[r2SCAN] cubic LiIr2Ge (space group Fm-3m, #225): weighted surface energy of the Wulff shape = 2.02 J/m^2, equilibrium crystal shape (ECS) flatness = 1, degree of elongation of the equilibrium particle shape = 1, degree of sphericity of the equilibrium crystal habit = 0.98, energy of formation for a particle 5 nanometres in size = -0.233 eV per atom
[r²SCAN+rVV10] orthorhombic CuInSe2 (space group Pbam, #55): weighted surface energy of the Wulff shape = 0.41 J/m^2, largest {hkl} Wulff area fraction = 47 %, equilibrium crystal shape (ECS) flatness = 2, degree of elongation of the equilibrium particle shape = 1.02, degree of sphericity of the equilibrium crystal habit = 0.84, energy of formation for a particle 5 nanometres in size = -0.413 eV per atom
[rev-vdW-DF2] monoclinic Zr5Sn6Se16 (space group Cm, #8): weighted surface energy of the Wulff shape = 0.33 J/m^2, largest {hkl} Wulff area fraction = 54 %, equilibrium crystal shape (ECS) flatness = 2.45, degree of elongation of the equilibrium particle shape = 1.05, energy of formation for a particle 5 nanometres in size = -0.859 eV per atom
[r2SCAN] orthorhombic Pt6SnBi (space group Cmcm, #63): weighted surface energy of the Wulff shape = 0.91 J/m^2, largest {hkl} Wulff area fraction = 42 %, equilibrium crystal shape (ECS) flatness = 2.07, degree of elongation of the equilibrium particle shape = 1.06, degree of sphericity of the equilibrium crystal habit = 0.85, energy of formation for a particle 5 nanometres in size = -0.058 eV per atom
[r2SCAN] tetragonal Nb3Bi (space group P4/nmm, #129): weighted surface energy of the Wulff shape = 0.28 J/m^2, largest {hkl} Wulff area fraction = 86 %, equilibrium crystal shape (ECS) flatness = 11.39, degree of elongation of the equilibrium particle shape = 1, degree of sphericity of the equilibrium crystal habit = 0.41
[PBEsol] orthorhombic LaYO2 (space group Pnma, #62): weighted surface energy of the Wulff shape = 0.83 J/m^2, largest {hkl} Wulff area fraction = 30 %, equilibrium crystal shape (ECS) flatness = 1.06, degree of elongation of the equilibrium particle shape = 1.02, degree of sphericity of the equilibrium crystal habit = 0.93, energy of formation for a particle 5 nanometres in size = -2.745 eV per atom
[r2SCAN] trigonal Sc5Zr10HgB28Bi (space group P3m1, #156): weighted surface energy of the Wulff shape = 0.58 J/m^2, largest {hkl} Wulff area fraction = 87 %, equilibrium crystal shape (ECS) flatness = 13.07, degree of elongation of the equilibrium particle shape = 1
[r²SCAN+rVV10] monoclinic CsGe2SiP3 (space group C2/m, #12): weighted surface energy of the Wulff shape = 0.36 J/m^2, largest {hkl} Wulff area fraction = 33 %, equilibrium crystal shape (ECS) flatness = 1.05, degree of elongation of the equilibrium particle shape = 2.28, degree of sphericity of the equilibrium crystal habit = 0.83, energy of formation for a particle 5 nanometres in size = -0.213 eV per atom
[r2SCAN] monoclinic Sc3SbS6 (space group C2/m, #12): weighted surface energy of the Wulff shape = 0.35 J/m^2, largest {hkl} Wulff area fraction = 36 %, equilibrium crystal shape (ECS) flatness = 1.79, degree of elongation of the equilibrium particle shape = 1.04, degree of sphericity of the equilibrium crystal habit = 0.81, energy of formation for a particle 5 nanometres in size = -1.605 eV per atom
[r²SCAN+rVV10] orthorhombic CsCuTiSeS2 (space group C222_1, #20): weighted surface energy of the Wulff shape = 0.28 J/m^2, largest {hkl} Wulff area fraction = 57 %, equilibrium crystal shape (ECS) flatness = 1.24, degree of elongation of the equilibrium particle shape = 2.63, degree of sphericity of the equilibrium crystal habit = 0.76, energy of formation for a particle 5 nanometres in size = -1.195 eV per atom
[r2SCAN] monoclinic CsLa4Ni9ZnGe10 (space group Cc, #9): weighted surface energy of the Wulff shape = 0.63 J/m^2, largest {hkl} Wulff area fraction = 63 %, equilibrium crystal shape (ECS) flatness = 3.48, degree of elongation of the equilibrium particle shape = 1, degree of sphericity of the equilibrium crystal habit = 0.71, energy of formation for a particle 5 nanometres in size = -0.455 eV per atom
[r2SCAN] hexagonal NaY3C2 (space group P6_3/mmc, #194): weighted surface energy of the Wulff shape = 0.66 J/m^2, largest {hkl} Wulff area fraction = 52 %, equilibrium crystal shape (ECS) flatness = 2.24, degree of elongation of the equilibrium particle shape = 1, degree of sphericity of the equilibrium crystal habit = 0.80, energy of formation for a particle 5 nanometres in size = -0.190 eV per atom
[r²SCAN+D4] GeSb4Te4 (space group P-3m1): weighted surface energy of the Wulff shape = 0.29 J/m^2, largest {hkl} Wulff area fraction = 51 %, equilibrium crystal shape (ECS) flatness = 2.43, degree of elongation of the equilibrium particle shape = 1, degree of sphericity of the equilibrium crystal habit = 0.79, energy of formation for a particle 5 nanometres in size = 0.016 eV per atom
[r²SCAN+U] tetragonal Ni4O(OH)4F2 (space group P4/mbm, #127): weighted surface energy of the Wulff shape = 0.39 J/m^2, largest {hkl} Wulff area fraction = 64 %, equilibrium crystal shape (ECS) flatness = 1, degree of elongation of the equilibrium particle shape = 2.31, energy of formation for a particle 5 nanometres in size = -1.345 eV per atom
[r2SCAN] Cs2InAlF6 (space group Fm-3m): weighted surface energy of the Wulff shape = 0.17 J/m^2, equilibrium crystal shape (ECS) flatness = 1, degree of elongation of the equilibrium particle shape = 1, energy of formation for a particle 5 nanometres in size = -3.131 eV per atom
[r2SCAN] orthorhombic Hf2Si3Se (space group Cmcm, #63): weighted surface energy of the Wulff shape = 0.46 J/m^2, largest {hkl} Wulff area fraction = 79 %, equilibrium crystal shape (ECS) flatness = 7.15, degree of elongation of the equilibrium particle shape = 1.08, degree of sphericity of the equilibrium crystal habit = 0.51, energy of formation for a particle 5 nanometres in size = -0.714 eV per atom